{"formula": "BiP2SbSn2Zn2", "sg": "P1, #1", "xc": "rMS-RPBEl", "mixing enthalpy with respect to Cc ZnSnPSb and Cc ZnSnPBi [meV per atom]": 1.671}